Ru: the Ru(0001) surface with 4 Cl added, structure 0af9be
functional: DFT-r2SCAN
energy relative to the starting structure: -2.97 eV

SiC: 4H-SiC with 2 C and 1 O added, and 1 Si removed, in charge state −1, structure aaeb2e
functional: PBEsol
energy relative to the starting structure: 1.36 eV

Si: silicon with 1 C and 3 O added, and 1 Si removed, structure 8d5508
functional: PBEsol
energy relative to the starting structure: -1.04 eV

Ge: the Ge(001) surface with 3 O and 1 P added, structure 2a9f49
functional: PBEsol
energy relative to the starting structure: -0.52 eV

GaN: GaN with 2 N and 2 H added, in charge state +2, structure 8e333e
functional: DFT-r2SCAN
energy relative to the starting structure: -0.63 eV

ZrO2: monoclinic ZrO2 with 1 C and 2 Y added, and 2 Zr removed, structure d99a09
functional: DFT-r2SCAN
energy relative to the starting structure: -1.01 eV

HfO2: monoclinic HfO2 with 2 F and 1 Ti added, and 1 Hf and 1 O removed, structure 8775ad
functional: PBEsol
energy relative to the starting structure: 0.44 eV

SiO2: α-quartz with 1 N, 2 Na and 2 H added, and 1 O removed, in charge state +1, structure 39364f
functional: PBEsol
energy relative to the starting structure: 0.00 eV

Al2O3: the α-Al2O3(0001) surface with 2 Cl and 2 H added, and 1 O removed, structure 95b437
functional: PBEsol
energy relative to the starting structure: -0.83 eV

In2O3: In2O3 with 3 O and 1 H added, in charge state −1, structure f15e6e
functional: DFT-r2SCAN
energy relative to the starting structure: -0.23 eV

Cu: the Cu(111) surface with 1 Cl, 2 O and 1 H added, structure f6fb2f
functional: PBEsol
energy relative to the starting structure: -0.79 eV

AlN: AlN with 5 N added, in charge state +2, structure 969ba5
functional: PBEsol
energy relative to the starting structure: 0.70 eV